Calculated properties

Si(100)-(2×1) passivated with one H per dimer atom (two per dimer) at an adsorbed HF coverage of 5.1 per nm², surface unit cell of 1.18 nm²
functional: r2SCAN+rVV10
remark: a rebuilt layer, which a real surface needn't reach
initial mean Bader charge of surface Si later bonded to 1 added H: -0.02 e
q_Si from Bader analysis, averaged over surface Si with 1 bonded added H, after modification: 0.72 e
mean d(Si–Si) of intact back bonds, pre-modification, surface Si receiving 1 added H: 2.364 Å
mean Si–Si back-bond length after modification, intact back bonds of surface Si bonded to 1 added H: 2.364 Å

wurtzite Al0.75Sc0.25N alloyed with La at 8.33% of the cation sites, (0001) film, +3% biaxial strain, one Al32Sc12La4N48 SQS, single-domain
functional: r2SCAN+rVV10
e33 (clamped-ion): -0.36 C m⁻²
e33^int: 3.48 C m⁻²
C33 (clamped-ion): 332 GPa

hcp rhenium (P63/mmc, #194), geometry optimized at the r²SCAN level
functional: LAK + Boltzmann transport with a constant mean free path
remark: the same calculation in r2SCAN missed its lab check; the lattice has imaginary phonons at 295 K in one or more functionals
low-field Hall coefficient R_0 for H ∥ a at T = 295 K: 0.185 ×10⁻¹⁰ m³/C
initial slope dρ_H/dB of the ordinary Hall resistivity at 295 K for B ∥ c (negative if electron-like): 1.19 ×10⁻¹⁰ m³/C
ordinary Hall coefficient R_0 in the weak-field limit at 295 K, averaged over directions (negative for electron-like carriers): 0.519 ×10⁻¹⁰ m³/C

β-Si3N4(0001) with 6.0 OH and 6.0 NH per nm², reaction RuCpEt(CO)2 → Ru(C5H5)Et(CO)* + CO (RuCpEt(CO)2 = dicarbonyl(cyclopentadienyl)(ethyl)ruthenium), 1.50 nm² cell, gas at 10 Pa
functional: transition-state theory on optB88-vdW//r2SCAN+rVV10
remark: r2SCAN+rVV10 missed its lab check on sticking probabilities; the slab has a lower form; with estimated vibrations
log10(k/s⁻¹) from the adsorbed state at 250 °C: -6.8

clean (001) surface of C54-TiSi2, reaction Mo(CO)6 → Mo(CO)5* + CO* (with further changes of bonds), 1.57 nm² surface unit cell
functional: RPBE//r2SCAN+rVV10
remark: not checked against measurements; other bonds change too; the slab has a lower form
reaction energy with the products still adsorbed, referenced to the separated reactants: -0.89 eV

a-InGaZnO (In:Ga:Zn = 1:3:6), Zn atom (bonded to 4 O at 1.91 to 2.12 Å), pristine, quenched model 3
functional: r²SCAN
remark: such values missed their lab check; a learned potential made the glass
⁶⁷Zn NQCC (C_Q): 33.2 MHz
η_Q: 0.83

clean Ru(0001), CF3C2H4SH adsorbed, 1.01 nm² surface unit cell
functional: r2SCAN+rVV10
closest approach of the molecule's S to any surface Ru atom: 2.30 Å
Bader net charge of the adsorbate: -0.02 e

CsGa7 (R-3m, #166), geometry optimized at the r²SCAN level
functional: LAK + Boltzmann transport with a constant mean free path
remark: the same calculation in r2SCAN missed its lab check; so anisotropic that a polycrystal's value can lie far from the mean
n_H(295 K) from the magnitude of the mean Hall coefficient: 0.0972 ×10²² cm⁻³
Hall-effect mobility at 295 K per nm of carrier mean free path: 11.7 cm2/V·s

(Sc, W) co-doped anatase TiO2 (2 Sc_Ti + 1 W_Ti in 8 f.u.), lowest in energy of the arrangements tried, cell shape and volume relaxed, space group P1, parent anatase cell axes with a ≤ b
functional: GGA-PBEsol
remark: not checked against measurements; functionals disagree on whether it's polar; the cell is polar, so this may be a frozen ferroelectric's response; includes local shifts around the defects
ionic polarisation (point-charge model, formal valences): 3.3 μC/cm²

reaction CH2CHCHCH2O* + O* → CH2CHCHCHO* + OH* on the Rh(111) surface
functional: RPBE//rev-vdW-DF2
remark: a lower path, on which other bonds change too, may exist; only an estimate, as no saddle converged
activation barrier with respect to the separately adsorbed reactants: 1.30 eV

O vacancy with added H near the amorphous HfO2/amorphous In3GaZn2O8 interface, at a depth of 5.1 Å in amorphous HfO2 from interface 1
functional: HSE
remark: one site in one model
net spin polarization N↑ − N↓ in charge state +1: 0.00 μ_B
minimum bond length at the H atom (H–Hf bond), charge state +1: 1.957 Å
q_IAO(H), charge state +1: -0.34 e

polar orthorhombic HfO2 whose cation sites are 12.5% La and 6.25% Ce, with 3.12% of the O sites vacant to compensate, fully relaxed Hf26La4Ce2O62 supercell, one special quasi-random structure
functional: r²SCAN
remark: not checked against measurements; the polar phase is strongly distorted
direction-averaged optical permittivity: 4.80

InGaZnO4 (amorphous, low density, 5.53 g/cm³), O atom (bonded to 2 In and 1 Ga; 2.76 Å from the defect) at an O vacancy holding one H (charge +1; as H on metal; the missing O was bonded to 3 In and 1 Ga; nearest metals Ga at 1.9 Å, In at 2.5 Å, In at 2.5 Å, In at 2.6 Å and Ga at 3.3 Å)
functional: r²SCAN
remark: such values missed their lab check; a learned potential made the glass
¹⁷O quadrupolar coupling constant C_Q: 6.66 MHz
η_Q: 0.11

tungsten (W) (Im-3m, #229), W-vacancy-assisted migration of W-site Ti, path: the lowest for long-range travel
functional: GGA-PBEsol
remark: a rival form or path lies close; this method missed its lab check
migration volume ΔV_m = ∂E_m/∂P: 1.0 Å^3
strain derivative of the migration barrier for biaxial strain in the (110) plane (tensile positive), minimum over orientations: -84 meV/%
rate of change of the diffusion barrier with equibiaxial tensile strain in the (110) plane, highest value over orientations: 36 meV/%
minimum strain derivative of the migration barrier over orientations, uniaxial stress along [100] (tensile strain positive): -12 meV/%
(∂E_m/∂ε)_max over orientations, uniaxial stress along [100], tension positive: -3 meV/%

oxygen vacancy (V_O) in amorphous gallium zinc oxide with Ga:Zn = 1:1, independent structural model 4 with 162 atoms
functional: DD-PBE0
remark: a learned potential made the glass; not checked against measurements; corrected for the glass's own relaxation
E_c − E(+2/0), lowest-energy site for each charge state: 0.63 eV

bulk AlF3 (R-3c), etch reaction AlF3(s) + 3 NH3(g) → Al(NH2)3(g) + 3 HF(g)
functional: r2SCAN+rVV10
overall energy of reaction per atom etched: 6.49 eV

a-InGaZnO (In:Ga:Zn = 1:1:2), O atom (bonded to 1 In, 1 Ga and 1 Zn at 1.86 to 2.23 Å), pristine, quenched model 1
functional: HSE06 on r2SCAN geometries
remark: such values missed their lab check; a learned potential made the glass
¹⁷O quadrupolar coupling constant C_Q: 5.18 MHz

fluorine-containing Σ = 13 (431)[-111] symmetrical tilt boundary in body-centred cubic Mo, with 0.99 solute atoms per square nanometre
functional: GGA-PBEsol
remark: the same calculation in r2SCAN missed its lab check
segregation energy at the most stable site, relative to the most stable site in bulk Mo (negative = bound): -2.28 eV

initially adsorbate-free anatase TiO2(101) with 3.4 × 10¹⁴ O atoms/cm² replaced, 2 Cl for each O, removal of one surface atom as TiCl4(g), surface unit cell of 1.16 nm²
functional: rev-vdW-DF2//r2SCAN+rVV10
remark: not checked against measurements; an upper bound
energy cost of removal at the easiest site found, with any ligands abstracted from the surface: 2.47 eV

clean Pt(111), reaction Cl* + SiMe3* → SiMe3Cl (ligand's removal by a reducing agent's fragment; following SiMe3Cl → SiMe3* + Cl*; the grafted Si is bonded to one Pt of the surface), surface cell area 1.07 nm²
functional: r2SCAN+rVV10
remark: its electronic state is in doubt
d(Si–Cl) at the TS (bond formed): 2.45 Å
transition-state interatomic distance of the Si–Pt bond broken in the reaction: 2.81 Å
TS bond length r(Cl–Pt), shortest of 3 bonds broken in the reaction: 2.32 Å
TS bond length r(Cl–Pt), longest of 3 bonds broken in the reaction: 3.87 Å
lower bound on the imaginary frequency of the transition state: 138 cm⁻¹

Sn on Ga's site with added H near the interface of amorphous SiO2 on amorphous InGaZnO4 (model 2), at a depth of 3.9 Å in amorphous InGaZnO4 from interface 1
functional: r²SCAN
remark: one site in one model; not checked against measurements
reaction energy of passivation with H2 as the atomic reservoir, E_F at midgap of amorphous InGaZnO4 (negative if exothermic): -1.32 eV

amorphous Al2O3 with 7.2 OH per nm², reaction Mo(CO)6 → Mo(CO)5* + CO at a full inhibitor layer of bis(dimethylamino)dimethylsilane (bound by SiMe2(NMe2)2 + H* → SiC4H12N* + C2H7N; 1.8 per nm²), less one molecule per cell,, 1.11 nm² cell, gas at 10 Pa
functional: transition-state theory on rev-vdW-DF2//r2SCAN+rVV10
remark: not checked against measurements; an unconfirmed saddle; one patch of a glass that a learned potential made; the slab has a lower form; with estimated vibrations
log10 of the net turnover frequency in s⁻¹ at 150 °C, neglecting competing reactions: -7.1
log10 of the net turnover frequency in s⁻¹ at 250 °C, neglecting competing reactions: -5.9
log10 of the net turnover frequency in s⁻¹ at 350 °C, neglecting competing reactions: -5.0

ZrBr4 on α-cristobalite SiO2(101) with 4.9 single silanols per nm², intact molecule, surface coverage 0.61 nm^-2
functional: r2SCAN+rVV10
net atoms-in-molecules (Bader) charge on the adsorbate: 0.00 e
shift in the local vacuum level above the surface upon adsorption: 0.35 eV

Ta-terminated rock-salt TaN(111) barrier layer of 11 atomic planes between bcc Mo(110) leads, films in order from the bottom, supercell of 6/5/6 surface cells, strained ≤ 0.9% to match, close-packed rows of each film at 19° then 19° to those of the film below
functional: PBEsol + Landauer transport
remark: the same calculation in r2SCAN missed its lab check on sharp joins of pure metals; an idealized interface
area-normalized resistance: 2.55 fΩ m²
average electron reflection coefficient: 75.7 %
Landauer conductance per unit area: 0.2970 ×10¹⁵ S/m²

A-type lanthana, Rh replacing La
functional: DD-RSH-CAM
zero-phonon line (ZPL) for electron capture at q = 0: 3.49 eV
Franck–Condon shift for electron capture at charge 0: 1.02 eV
mean phonon energy of the q → q − 1 electron-capture transition with q = 0: 71 meV
Huang–Rhys factor (lower bound) for electron capture in the 0 charge state: 14.3
classical electron capture barrier for charge state 0: 1.50 eV
photoluminescence peak energy for radiative recombination of a conduction-band electron with the defect in charge state 0: 2.47 eV

a free-standing (010) film of 6 cation layers cut from polar orthorhombic (Pca21) ZrO2, polar axis c, with 3 H2O taken up on each face per 27 Å² cell
functional: r2SCAN+rVV10
remark: not checked against measurements
average Bader charge on the cations of cation plane 1, counting inwards from the surface (mean of the two sides): 2.69 e
average Bader charge on the cations of cation plane 2, counting inwards from the surface (mean of the two sides): 2.68 e
average Bader charge on the cations of cation plane 3, counting inwards from the surface (mean of the two sides): 2.68 e

W substituting for one Al atom at a depth of 4.2 Å in Al/Ru-terminated RuAl(110)
functional: rev-vdW-DF2
W z-coordinate relative to the top atoms of the clean slab (positive towards vacuum): -4.21 Å
off-center displacement of W: 0.01 Å
W–Ru nearest-neighbour distance: 2.60 Å
W–Al nearest-neighbour distance: 3.00 Å
Bader net atomic charge Q(W): 0.79 e
maximum displacement of the host atoms: 0.07 Å

free-standing puckered GeSe ML with Se at one Ge site
functional: rev-vdW-DF2
remark: the same atoms are lower as another defect; not checked against measurements
formation energy when neutral (from solid Se and diamond-structure Ge): 1.33 eV
neutral defect formation energy (Ge-rich): 1.63 eV
neutral defect formation energy (Se-rich): 1.04 eV

gas-phase reaction MnCp(CO)2(thf) → MnCp(CO)(thf) + CO, thf: tetrahydrofuran
functional: CCSD(T)//PBE0-D3(BJ)
remark: a ground state's spin is unsure; the program warned about an electronic state
bond dissociation enthalpy (BDE) at 298 K: 189.3 kJ/mol

SiH3SiHSiH3(ads) → SiH3SiH(ads) + SiH3(ads) on Si-terminated t-WSi2(112)
functional: harmonic transition-state theory on RPBE//rev-vdW-DF2
remark: no saddle, as the path falls straight to the products
decadic logarithm of the forward rate coefficient in s⁻¹ at 200 °C: 6.0
decadic logarithm of the forward rate coefficient in s⁻¹ at 300 °C: 7.0
decadic logarithm of the forward rate coefficient in s⁻¹ at 400 °C: 7.8
log10(k_rev/s⁻¹) at 300 °C, per site at unit coverages: 3.0

Ir vacancy in the (210) surface of fcc Ir, ideal truncation of the bulk crystal
functional: RPBE + transition-state theory with r2SCAN vibrations
remark: the same calculation in r2SCAN missed its lab check on pure metals' adatoms; this ideal face wouldn't be stable in equilibrium
log₁₀(D_⊥ / cm² s⁻¹) of the defect at 300 °C, perpendicular to [001]: -13.5

amorphous Ga-Zn oxide (Ga:Zn = 5:1), Ga atom (neighbours O at 1.94, 1.94, 1.97 and 2.11 Å; H at 1.55 Å; nearest metal Ga at 2.88 Å; 1.55 Å from the defect) at interstitial H (charge -1; as H on metal; nearest metals Ga at 1.6 Å, Ga at 2.4 Å, Ga at 2.9 Å, Ga at 3.0 Å and Zn at 3.1 Å)
functional: HSE06 ΔSCF on r2SCAN geometries
remark: not checked against measurements; a learned potential made the glass; usually not the lowest form at this charge; without the cell's charged background, about 0.2 eV higher per unit of positive charge
E_B(Ga 2p) − ⟨E_B(Ga 2p, defect-free film)⟩: -0.31 eV